Calculated properties

1. ZnLaSbO, (100)-oriented film, approximately 8 Å thick, indexed in the ordered unit cell, with Bi on the outermost Sb sites: HSE06 electron affinity χ 2.20 eV